{"formula": "Cr3 Ga1 N1", "sg": "P-4m2", "xc": "DFT-r2SCAN", "V/N [Å³/atom]": 12.5}
{"formula": "Nb2 Re1", "sg": "I4/mmm", "xc": "DFT-r2SCAN", "shear modulus G [GPa]": 111, "Young's modulus (Y) [GPa]": 289}
{"formula": "Au3 Pt1", "sg": "R-3m", "xc": "r²SCAN+rVV10", "V/N [Å³/atom]": 16.6}
{"formula": "Ag1 Au1 I6 Rb2", "sg": "C2/m", "xc": "DFT-HSE06", "calculated lowest direct bandgap [eV]": 1.12}
{"formula": "CsOsTeO6", "sg": "P-4m2", "xc": "r²SCAN+rVV10", "magnetic moment [μ_B/atom]": 0.00}
{"formula": "N1 Nb1 Te1", "sg": "P4/nmm", "xc": "r²SCAN+rVV10", "remark": "the magnetic order is undecided", "maximum magnetic moment on an individual atom [μ_B]": 0.11, "spontaneous magnetization [T]": 0.04, "absolute DOS spin polarization at EF [%]": 65, "FM stabilisation energy against the most favourable competing order [meV per magnetic atom]": 3}
{"formula": "orthorhombic EuHfO3", "xc": "DFT-r2SCAN", "maximum magnetic moment on an individual atom [μ_B]": 6.71, "spontaneous magnetization [T]": 0.00, "FM stabilisation energy against the most favourable competing order [meV per magnetic atom]": -1}
{"formula": "KCuO", "sg": "I4/mmm", "xc": "DD-r²SCANH with spin-orbit coupling", "smallest vertical gap relative to the band gap Eg, both from DD-r2SCANH [eV]": 0.08}
{"formula": "Al1 O4 V2", "sg": "Fd-3m", "xc": "DFT-r2SCAN", "E_f [eV/atom]": -2.83}
{"formula": "K1 Mo1 O6 V1", "sg": "Cm", "xc": "DFT-r2SCAN", "V/N [Å³/atom]": 14.6}
{"formula": "2H-barium nickel trioxide", "sg": "P63/mmc", "xc": "DFT-HSE06", "calculated energy band gap [eV]": 3.26}
{"formula": "CsTlPdF6", "sg": "F-43m", "xc": "DFT-HSE06", "maximum magnetic moment on an individual atom [μ_B]": 1.46, "spontaneous magnetization [T]": 0.00, "FM stabilisation energy against the most favourable competing order [meV per magnetic atom]": -32}
{"formula": "perovskite TlCoF3", "xc": "r²SCAN+U", "V/N [Å³/atom]": 14.2}
{"formula": "PdPtS2", "sg": "Pmmm", "xc": "r²SCAN+rVV10", "magnetic moment [μ_B/atom]": 0.00}
{"formula": "Ag2MnF6", "sg": "P42/mnm", "xc": "r²SCAN+U", "V/N [Å³/atom]": 14.6}
{"formula": "Mg3 Mo2 N9 Ti4", "sg": "I41/a", "xc": "DFT-r2SCAN", "V/N [Å³/atom]": 9.7}